## Si diffusion along the coincidence interface of Al(111) with Ti-terminated TiN(111), matched at 13:12 surface cells, rotated by 16.1°, TiN strained by -1.7% and -1.7%
r2SCAN meta-GGA results
remark: this method missed its lab check; an idealized interface
Em of the Si–vacancy complex on Al sites, ∥ [-101]: 0.97 eV
Em of the Si–vacancy complex on Al sites, ∥ [1-21]: 0.97 eV